Calculated properties

Task: estimate the DFT (PBEsol) result for BaSc2AgZn (I4mm).
Answer: average volume per atom 25.7 Å³/atom

Task: estimate the GFN1-xTB (tight binding) result for GaAlP2 (P-4m2) (-1.6% biaxial strain in the (110) plane).
Answer: average volume per atom 21.6 Å³/atom

Q: What does DFT (r2SCAN) give for RbNaLiH3 (Imm2)?
A: The average volume per atom is 15.9 Å³/atom.

Task: estimate the DFT (PBEsol) result for Hf$_{2}$AlN (C2/m, monoclinic).
Answer: average volume per atom 15.5 Å³/atom